Calculated properties

With r²SCAN, we obtain for a Ge dangling bond (backed by two Si and one Ge) with added OH near the interface of SiO2 on relaxed Si0.5Ge0.5(001) (0.9 Å into the Si0.5Ge0.5 from interface 1) (remark: one site in one model; one charge is only metastable; a lower structure may be missing; the passivant also bonds to other atoms; a lower electronic state wasn't relaxed; its rebonding leaves an atom further out short of a bond; the same calculation in HSE06 missed its lab check) a transition level above valence band of Si0.5Ge0.5 (+2/+1) of -0.27 eV and a transition level above valence band of Si0.5Ge0.5 (+2/0) of -0.48 eV.

With HISS, we obtain for a Ge vacancy (V_Ge) near the interface of a coherent Si0.5Ge0.5 film on Si(001) (7.7 Å into the Si0.5Ge0.5 from interface 1, at a site bonded to 3 Ge + 1 Si) (remark: one site in one model; a nearby site is lower; a lower state of another sort isn't counted; the same calculation in HSE06 missed its lab check) a transition level above valence band of Si0.5Ge0.5 (0/-1) of 0.41 eV.